DFT results

CdZnPbSe<sub>4</sub> in I-4 by PBE0 -> calculated band gap 1.69 eV